{"formula": "N_O in a-InGaZnO₄ (cooling rate 270 K/ps)", "case": "at an O site originally bonded to Zn at 1.87 Å, Zn at 1.98 Å, In at 2.08 Å, In at 2.22 Å", "xc": "HISS", "remark": "a learned potential made the glass; not checked against measurements, and a related check on crystals missed; a single hole may be bound too weakly; one site in one model; includes a lasting rearrangement of the glass", "effective correlation energy U [eV]": -0.19}
{"formula": "N_O defect in a-In-Ga-Zn-O with a cation ratio of In:Ga:Zn = 3:2:1", "case": "at an O site originally bonded to Ga at 1.85 Å, Ga at 1.97 Å, In at 2.25 Å, In at 2.63 Å", "xc": "HISS", "remark": "a learned potential made the glass; not checked against measurements, and a related check on crystals missed; a single hole may be bound too weakly; one site in one model; includes a lasting rearrangement of the glass", "effective correlation energy U [eV]": 0.35}
{"formula": "a Si dangling bond (backed by three Si) near the interface of HfO2/SiO2 on Si(001)", "case": "0.7 Å into the Si from interface 4, the lower (001) face of Si against SiO2", "xc": "DFT-r2SCAN", "remark": "one site in one model; a lower electronic state wasn't relaxed; the same calculation in HSE06 failed its lab check", "effective correlation energy U (charge 0) [eV]": 0.74}
{"formula": "ordinary bond between two As atoms in the near-interface region of Al₂O₃ on (001)-oriented, As-terminated In₀.₅Ga₀.₅As", "case": "1.2 Å into the In0.5Ga0.5As from interface 1, the upper As-terminated (001) face of In0.5Ga0.5As against Al2O3, at a site bonded to 1 As + 1 Ga + 1 In", "xc": "DFT-HSE06", "remark": "one site in one model; this method missed its lab check", "effective correlation energy U (charge +1) [eV]": 0.02}
{"formula": "N occupying the oxygen site in a-In₂O₃", "case": "at an O site originally bonded to In at 2.10 Å, In at 2.18 Å, In at 2.21 Å, In at 2.22 Å", "xc": "HSE06 (relaxed in HSE06)", "remark": "a learned potential made the glass; not checked against measurements, and a related check on crystals missed; one site in one model", "effective correlation energy U [eV]": -0.56}
{"formula": "oxygen interstitial (O_i) in amorphous In-Ga oxide with In:Ga = 2:1", "case": "at a site where it rests at charge 0 as a peroxide ion, with O bonded to Ga at 2.14 Å, In at 2.24 Å, In at 2.44 Å, and O bonded to Ga at 2.05 Å, In at 2.23 Å, In at 2.40 Å, In at 2.63 Å", "xc": "HSE06 (relaxed in HSE06)", "remark": "a learned potential made the glass; not checked against measurements, and a related check on crystals missed; one site in one model", "effective correlation energy U [eV]": -0.44}
{"formula": "a Si vacancy near the interface of SiO2 on the polar faces of 4H-SiC", "case": "0.7 Å into the 4H-SiC from interface 1, the Si face, (0001), of 4H-SiC against SiO2, at a site bonded to 3 C + 1 O", "xc": "HISS", "remark": "one site in one model; the defect moves or rebonds away from this site; includes a wider rearrangement of the stack; its rebonding leaves an atom further out short of a bond; a broken-symmetry spin state; the same calculation in HSE06 missed its lab check", "effective correlation energy U (charge 0) [eV]": -0.21}
{"formula": "molecular O₂ trapped interstitially in an amorphous In/Ga/Zn oxide, In:Ga:Zn = 5:1:3", "case": "at a site beside a void where it rests at charge 0 as a triplet O2 molecule, with O bonded to no metal, and O bonded to no metal", "xc": "HSE06 (relaxed in HSE06)", "remark": "a learned potential made the glass; not checked against measurements, and a related check on crystals missed; one site in one model", "effective correlation energy U [eV]": 0.41}
{"formula": "oxygen vacancy near the SiO₂/Si(111) interface", "case": "3.8 Å into the amorphous SiO2 from interface 2, at a site bonded to 2 Si", "xc": "DFT-r2SCAN", "remark": "one site in one model; the same calculation in HSE06 missed its lab check", "effective correlation energy U (charge +1) [eV]": -1.76}
{"formula": "O_i in a-In-Ga-Zn-O (In:Ga:Zn = 1:3:2)", "case": "at a site where it rests at charge 0 as a peroxide ion, with O bonded to Ga at 1.87 Å, Zn at 2.05 Å, and O bonded to Zn at 2.07 Å, In at 2.14 Å", "xc": "HSE06 (relaxed in HSE06)", "remark": "a learned potential made the glass; not checked against measurements, and a related check on crystals missed; one site in one model; a lower form of another sort isn't counted", "effective correlation energy U [eV]": -1.13}
{"formula": "N-doped amorphous In-Ga-O (one N_O, In:Ga = 1:2)", "case": "at an O site originally bonded to Ga at 1.79 Å, Ga at 1.83 Å", "xc": "HISS", "remark": "a learned potential made the glass; not checked against measurements, and a related check on crystals missed; a single hole may be bound too weakly; one site in one model", "effective correlation energy U [eV]": -0.23}
{"formula": "N-doped amorphous In-Zn-O (one N_O, In:Zn = 1:2)", "case": "at an O site originally bonded to Zn at 1.96 Å, In at 2.22 Å, In at 2.23 Å, In at 2.26 Å", "xc": "HISS", "remark": "a learned potential made the glass; not checked against measurements, and a related check on crystals missed; a single hole may be bound too weakly; one site in one model", "effective correlation energy U [eV]": 0.25}
{"formula": "interstitial O in amorphous In-Ga-Zn oxide (In:Ga:Zn = 10:1:1)", "case": "at a site where it rests at charge 0 as a peroxide ion, with O bonded to In at 2.29 Å, In at 2.37 Å, and O bonded to Zn at 2.07 Å, In at 2.18 Å, In at 2.30 Å", "xc": "HISS", "remark": "a learned potential made the glass; not checked against measurements, and a related check on crystals missed; a single hole may be bound too weakly; one site in one model", "effective correlation energy U [eV]": 0.17}
{"formula": "O_i in a-In-Ga-Zn-O (In:Ga:Zn = 1:3:6)", "case": "at a site where it rests at charge 0 as a peroxide ion, with O bonded to Ga at 1.92 Å, Zn at 2.02 Å, and O bonded to Zn at 2.05 Å, Zn at 2.06 Å, In at 2.65 Å", "xc": "DD-PBE0", "remark": "a learned potential made the glass; not checked against measurements, and a related check on crystals missed; a single hole may be bound too weakly; one site in one model", "effective correlation energy U [eV]": -0.93}
{"formula": "N_O defect in a-In-Ga-Zn-O with a cation ratio of In:Ga:Zn = 3:1:2", "case": "at an O site originally bonded to Ga at 1.85 Å, Zn at 2.02 Å, Zn at 2.05 Å, In at 2.11 Å", "xc": "HISS", "remark": "a learned potential made the glass; not checked against measurements, and a related check on crystals missed; a single hole may be bound too weakly; one site in one model; includes a lasting rearrangement of the glass", "effective correlation energy U [eV]": -0.33}